Simulation summary

| Compound | Space group | Method | Pitch length of the magnetic spiral calculated with the generalized Bloch theorem [Å] |
|---|---|---|---|
| LiMnP | R-3m | LDA+U, by the generalised Bloch theorem | 12 |
| Fe6TeO12 | R-3, #148 | LDA+U, by the generalised Bloch theorem | 12 |